Computed values

Te2Br2Cl2 (space group P1) by AMSET (on r2SCAN's bands) → μ_n in the cell 8.0 cm²/Vs, hole mobility μ_p in the solar cell 4.3 cm²/Vs
columbite-type nickel metavanadate by HSE06 → calculated minimum direct energy gap 3.41 eV, calculated density 4.82 g/cc, energy relative to competing phases 69 meV atom⁻¹
BeSeO4 (space group I-4), (110) surface by r2SCAN (remark: may be polar) → E_surf 0.92 J m-2
Sr₂Ca₂As₂O (space group I4/mmm) by r2SCAN → calculated minimum direct energy gap 1.49 eV